{"compound": "Ti4C3N (01-18) surface", "space_group": "R-3m", "system": "Ti4C3N-terminated, with Ti4C3N beneath", "method": "r2SCAN", "specific surface energy [J/m^2]": 1.66}
{"compound": "wurtzite-derived Zn3MoN4 (110) surface", "system": "Zn-terminated, with N and Zn beneath", "method": "r2SCAN", "specific surface energy [J/m^2]": 1.03}